| Crystal | Symmetry | System | Theory | Volume [Å³/atom] |
|---|---|---|---|---|
| CdAu4Na2S4 | Ibam | - | vdW-DF-cx | 21.8 |
| Al8CoLu2 | P4/mmm | at 3 GPa | PET-OMat-S (machine-learned potential) | 16.9 |